Computed values

crystal & space group & case & method & quadrupole coupling eQVzz/h of ¹¹B [MHz] & net spin on the atom (in its Voronoi cell) [electrons] \\
\hline
BN & F-43m & Be on B's site next to a vacancy of N, charge -1, spin 1/2, about Cs symmetry, nucleus: B with 3 N at 1.54 to 1.57 Å, with the most spin & r²SCAN on HSE06 geometries & -1.03 & 0.527 \\